First-principles data

With r2SCAN, we obtain for Ga4TeSeS2 (Fmm2) an a-axis length of 6.249 Å, a cell parameter along the b axis of 10.94 Å, a c of 11.53 Å, a density of 4.631 g/cm^3, an avg. NN distance rNN of 2.531 Å and a shortest S–neighbor distance in the first coordination shell of 2.305 Å. Calculations on Au1 Co1 Fe1 (Pmm2) with PBEsol yield a mean atomic volume of 13.1 Å3/atom. With PW91, we obtain for Mg3CdN2I2 (Cmm2) (remark: doubtful) a direction-averaged hole mass mh (harmonic mean) of 0.718 m_0. With MACE-MPA-0 (machine-learned potential), we obtain for Mg2CdZnO4 (P3m1) (+4.5% shear strain between [1-100] and [0001]) a strain-induced change in total energy of 2.508 meV/atom and a tangential stress of 1.363 GPa.